Calculated properties

Cd3Zn3Se5Te (P3m1), I substituting for Se (ISe) (site 2 of 5), on 1 of 15 sublattice sites; DFT-r2SCAN; length of lattice vector a: 4.277 Å; c-axis length: 20.90 Å; ⟨d_NN⟩ (dopant site, 4-fold coordination): 2.978 Å; ΔV/V (per-atom volumes): 3.235 %